Interstitial fluorine (F$_{\mathrm{i}}$) in monoclinic InGaZnO$_{4}$ [P2/m] (Ga and Zn ordered in rows, charge 0, spin 1/2, about Cs symmetry, nucleus: Ga with 4 O at 1.81 to 1.86 Å, 1.81 Å from the atom with the most spin) was studied in hybrid DFT (HSE06), where its quadrupole coupling eQVzz/h of ⁶⁹Ga equals 17.4 MHz, its field-gradient asymmetry η equals 0.07, its net spin on the atom (in its Voronoi cell) equals -0.009 electrons, its net s spin on the atom (in its PAW sphere) equals -0.004 electrons, its net p spin on the atom (in its PAW sphere) equals -0.007 electrons and its net d spin on the atom (in its PAW sphere) equals 0.002 electrons.
Within DD-r2SCAN, mercury on the hafnium site (Hg$_{\mathrm{Hf}}$) in monoclinic HfO$_{2}$ (total magnetic moment 1 μB for q = +1 and 0 μB for q = 0) is found to have a mass-weighted displacement ΔQ between the charge states (+1/0) of 6.56 amu^½ Å and a largest displacement of an atom between the charge states (+1/0) of 0.42 Å.
Within DFT (r2SCAN), Ge- and Ti-codoped o-Hf$_{0.5}$Zr$_{0.5}$O$_{2}$ (Pca2₁), Ge at 6.25% and Ti at 6.25% of the cation sublattice (no applied stress, random alloy modelled by one Hf$_{14}$Zr$_{14}$Ge$_{2}$Ti$_{2}$O$_{64}$ SQS, single-domain, axis convention: 1 the longest axis, 3 parallel to P on the fluorite-referenced branch) (remark: not checked against measurements; uncertain, as one strain is very soft) is found to have a piezoelectric constant d31 of -46.3 pm/V, a piezoelectric constant d32 of 0.3 pm/V, a piezoelectric constant d15 of -30.9 pm/V and a piezoelectric constant d24 of 4.2 pm/V.
solid W(iPr-amd)(C5Me5)(NtBu) (molecular solid, space group: Pnma, formula units per primitive cell: 4) was studied in rev-vdW-DF2 (remark: this method missed its lab check on differences between like compounds; this functional's sublimation energies depend on the pseudopotentials), where its static sublimation energy (no vibrations) equals 132.6 kJ/mol, its sublimation enthalpy at 298 K (estimated as the static energy minus 2RT) equals 127.6 kJ/mol, its energy to separate the crystal into unrelaxed molecules equals 134.9 kJ/mol and its energy change of a free molecule on relaxing from its shape in the crystal equals -2.3 kJ/mol.
Titanium on the zirconium site (Ti$_{\mathrm{Zr}}$) in cubic ZrN [Fm$\bar{3}$m] (element-rich limits at μ$_{i}$ = μ$_{i}$(pure element) or where a vacancy formation energy reaches zero, other compounds neglected) was studied in RPBE on r2SCAN geometries (remark: not checked against measurements), where its solution energy (Zr-rich, Ti from bulk Ti) equals -0.04 eV and its solution energy (N-rich, Ti from bulk Ti) equals -2.01 eV.
Within scalar-relativistic Hartree-Fock, a free pair of neutral titanium and cobalt atoms (lowest state found, impact parameter b = 0, vs. E$_{cm}$) (remark: not checked against measurements) is found to have a distance of closest approach (at 10 eV) of 1.514 Å, a distance of closest approach (at 30 eV) of 1.160 Å, a distance of closest approach (at 100 eV) of 0.899 Å, a distance of closest approach (at 300 eV) of 0.694 Å, a distance of closest approach (at 1000 eV) of 0.510 Å and a distance of closest approach (at 3000 eV) of 0.345 Å.
Within r2SCAN+rVV10, a Si dangling bond (backed by two Ge and one Si) near the interface of HfO2/SiO2 on Si0.75Ge0.25(001) strained to Si (0.6 Å into the Si0.75Ge0.25 from interface 4, the lower (001) face of Si0.75Ge0.25 against SiO2, total charge 0, reaction: Si• + H2 → Si-H + H) (remark: one path at one site in one model; the released atom ends up bonded, not free; an end point may not be fully relaxed; the same calculation in HSE06 missed its lab check) is found to have an energy of the initial state relative to the neutral dangling bond alone and H2 in the gas of 0.19 eV, an energy of the transition state relative to the neutral dangling bond alone and H2 in the gas of 1.16 eV and a reaction energy from separated reactants to separated products of 1.29 eV.
Within DFT (LDA), rutile TiO2 ((001) film strained 50% of the way to the lattice of MoO2, space group I-4, the ideal rutile cell's axes a ≤ b, single domain at 0 K and fixed strain) (remark: the same calculation in r2SCAN+rVV10 missed its lab check; undoped rutile TiO2 comes out much too soft) is found to have a mean static permittivity of 174, a static permittivity normal to the film of 267, a static permittivity along a of 128, a static permittivity along b of 128 and a static permittivity along c of 267.
Within ωB97X-D3(BJ), the gas-phase oxidative addition Rh(C2H4)2(acac) + HCl → RhH(C2H4)2(acac)Cl (acac: acetylacetonate) is found to have an activation entropy at 298 K and 1 bar (from separated reactants, singlet path) of -138.5 J/(mol K) and a zero-point contribution to the activation enthalpy (from separated reactants, singlet path) of 3.1 kJ/mol.
vanadium on Hf's site beside a vacancy of S in free-standing monolayer 1T-HfS2 was studied in r2SCAN+rVV10, where its most stable charge with Fermi level in mid gap equals 1 e.
Within RPBE//rev-vdW-DF2, the reaction Ru(CH2CHCH2)(cod)* → Ru(CH2CHCH2)* + cod* on Ru(0001) (cod: 1,5-cyclooctadiene) (remark: this method puts whole depositions too far uphill) is found to have a reaction energy (each species adsorbed separately) of -0.31 eV.
Within r2SCAN+rVV10, HF on the fluorinated α-Al$_{2}$O$_{3}$ (1$\bar{1}$02) face with 8.2 on-top F and 8.2 bridging F per square nanometre (associative (non-dissociative) adsorption at 0.82 nm⁻²) (remark: partly dissociated, with a bond stretched by over 18%; the surface is metastable, as it has a lower form; a bond of the surface opens) is found to have a net Bader charge on the adsorbate of -0.05 e and a vacuum level shift on adsorption of -1.21 eV.